First-principles data

According to PBE+D3(BJ), Nb at the Zr position (Nb_{Zr}) (site 2 of 2) in ZrSnSSe3 (space group Cm) (1/6 substitution) has a lattice parameter a of 13.70 Å, a cell parameter along the b axis of 3.729 Å, a lattice parameter c of 13.06 Å, an average of the 6 shortest interatomic distances from the doping site of 2.573 Å and a relative change in mean atomic volume of -1.422 %.
At the DFT (r2SCAN) level, the Cd3Hg2S3Se2(11-20) surface (space group R3m) (t_film = 8.6 Å) shows a surface energy σ of 0.3 J m-2.
According to r2SCAN+D3(BJ)-ATM, a neutral Se vacancy (site 5 of 6) in SnPt3S2Se6 (space group P3m1) (36-atom cell) has a D(E) averaged from about 0.4 eV below to about 0.4 eV above E_F of 0.177 states/eV per atom.
At the DFT (PBE) level, In2GaAl2P5 (space group R3m) shows a hole conductivity effective mass (directional harmonic mean) of 0.239 m_e, a Voigt–Reuss–Hill shear modulus of 39.79 GPa, an E_VRH of 100.5 GPa, an elastic tensor component C11 of 129.6 GPa and an elastic tensor component C12 of 43.62 GPa.
According to DFT (PBE), a two-dimensional structure of VOCl has a net magnetization of 0.7 Bohr magnetons per atom.
According to DFT (r2SCAN), Cd5Hg2ZnSe8 (space group P1) has a lattice parameter a of 4.298 Å, a cell parameter along the b axis of 8.251 Å and a lattice parameter c of 13.39 Å.
At the DFT (PBEsol) level, Hf3Ru3BiAs2 (space group P3) shows a lattice parameter a of 6.719 Å, a lattice parameter c of 3.932 Å, a density ρ of 12.93 g/cm³, a mean nearest-neighbour (NN) spacing of 2.608 Å and an average bond length from As to its 9 closest atoms of 2.628 Å.
According to DFT (r2SCAN), Mn2FeCo2Ni7 (space group Pm) has a net magnetization of 1.5 Bohr magnetons per atom.